With r²SCAN on r²SCAN+rVV10 geometries, we obtain for a surface Al atom (bonded to 4 O, and to F of the adsorbate; 1.5 Å below the adsorbate-free surface's top heavy atom) beside reacted ClF3 (split into ClFO (with O from the slab, with no bond to the surface) and 2 × F (on Al)) on Al2O3 (amorphous, 7.2 surface OH per nm²) (coverage 0.90 per nm²) (remark: one small patch, and a learned potential made the glass; the surface is metastable, as it has a lower form; other products may be lower) a ground-state Bader charge of Al of 2.50 e and a Bader charge on core-ionised Al, counting the hole's positive charge of 2.98 e. With LAK on r²SCAN geometries, we obtain for the nearest metal to an H on metal at an O vacancy holding one H (charge +1) in amorphous In-Ga-Zn oxide (In:Ga:Zn = 2:1:1) (remark: such values missed their lab check; a learned potential made the glass; some sites include a lasting rearrangement of the glass) an average magnitude of C_Q(⁶⁷Zn) over 6 such Zn sites of 21.6 MHz, a ⁶⁷Zn NMR quadrupolar coupling magnitude abs(C_Q), lowest of 6 Zn sites of 15.8 MHz, a largest absolute ⁶⁷Zn quadrupole coupling constant C_Q among 6 sites occupied by Zn of 32.4 MHz and a ⁶⁷Zn C_Q magnitude std. dev. (1σ, 6 Zn sites) of 5.9 MHz.